Computed values

Within PBEsol+D3(BJ), Sn substituting for Sb (site 2 of 3) in In5As2Sb3 (Cm) (1 in 9) (remark: doubtful: it includes the strain energy of another functional's geometry) is found to have an energy of substitution of 0.5 eV.

Within GGA-PBEsol, substitutional carbon on the nitrogen site (CN) (site 2 of 8) in ScInN2 (R3m) (1 in 24) is found to have an energy of substitution of 4.0 eV.

Within GGA-PBEsol, substitutional silicon on the germanium site (SiGe) in wurtzite-stannite Cu2HgGeS4 (1 in 4) is found to have an energy of substitution of -0.8 eV.

Within GGA-PBEsol, substitutional tellurium on the germanium site (TeGe) in ZrGeO4 (I4_1/a) (1 in 4) is found to have an energy of substitution of 3.6 eV.

Substitutional silicon on the phosphorus site (SiP) in KMoPO5Cl (P4/nmm) (1 in 4) was studied in HSE06 hybrid DFT, where its energy of substitution equals 0.0 eV.

Substitutional silicon on the carbon site (SiC) in Y2CN2O2 (P6_3/mmc) (1 in 6) was studied in HSE06 hybrid DFT, where its energy of substitution equals 2.1 eV.

Ta substituting for Ti (site 2 of 2) in Zr2Ti3VC6 (P4/mmm) (1 in 12) was studied in r2SCAN+SOC (remark: doubtful: it includes the strain energy of another functional's geometry), where its energy of substitution equals -0.1 eV.

Substitutional aluminum on the cobalt site (AlCo) in χ-WCo3 (1 in 18) was studied in GGA-PBEsol, where its energy of substitution equals 0.0 eV.